Calculated properties

[DFT (PBEsol)] tetragonal GeSi6C7 [I-4m2, no. 119], on the lattice of SnSi6C7: calculated min. direct gap = 1.350 eV
[PBEsol+SOC] orthorhombic RbKAu2SeS [Amm2, no. 38], +1% biaxial strain in the (001) plane: calculated min. direct gap = 1.957 eV
[r2SCAN+D3(BJ)-ATM] tetragonal CaBeF4 [I41/a, no. 88], +5.4% shear strain between [110] and [001]: calculated min. direct gap = 9.067 eV
[MS2] tetragonal Ge2Si [I41/amd, no. 141]: calculated min. direct gap = 0.873 eV
[DFT-LDA] IrAsTe [Pmn21], -1% biaxial strain in the (100) plane (remark: doubtful: the gap is so narrow that the bands may be crossed or inverted): calculated min. direct gap = 1.513 eV
[WC] CsRbLiRhBr6 [P3m1], +3% biaxial strain in the (11-20) plane, other dimensions held: calculated min. direct gap = 1.473 eV
[HSE06 hybrid DFT] orthorhombic BaAl2S2Se2 [Cccm, no. 66]: calculated min. direct gap = 4.353 eV
[evGW0@r2SCAN] tetragonal B7NP6 [I-4m2, no. 119]: calculated min. direct gap = 1.346 eV
[r2SCAN0] rhombohedral Zn3In2O6 [R3m, no. 160], -1.5% biaxial strain in the (0001) plane: calculated min. direct gap = 3.339 eV, ΔE vs. the undeformed cell = 6.175 meV per atom, mean biaxial stress (tension positive) = -5.425 GPa [experiment: unstrained Zn3In2O6 (lamellar, wurtzite-type ZnO slabs interspersed with InO3 lamella, R-3m): band gap = 2.6 eV]
[HSE06 hybrid DFT] SrTa2O6 [P-31m]: calculated min. direct gap = 5.532 eV [experiment: SrTa2O6 (orthorhombic, Pnma): band gap = 4.4 eV]
[vdW-DF-cx] tetragonal InGa2AlAs4 [I-4, no. 82]: calculated min. direct gap = 0.423 eV
[DSH] tetragonal RbZn2AlS4 [I-42m, no. 121]: calculated min. direct gap = 3.214 eV
[HSE06 hybrid DFT] LiLa2CuO2S2 [P-4m2], -1.6% biaxial strain in the (100) plane: calculated min. direct gap = 3.268 eV
[r2SCAN+SOC] triclinic PbAg2SiS3Se [P1, no. 1]: calculated min. direct gap = 0.997 eV
[HSE06 hybrid DFT] monoclinic In6P4SbAs [Cm, no. 8], -3% biaxial strain in the (010) plane: calculated min. direct gap = 0.755 eV, ΔE vs. the undeformed cell = 19.61 meV per atom, mean biaxial stress (tension positive) = -3.849 GPa
[M08-HX] trigonal Pb3Hf2SnO9 [P3m1, no. 156], on the lattice of Pb3Hf2TiO9: calculated min. direct gap = 6.911 eV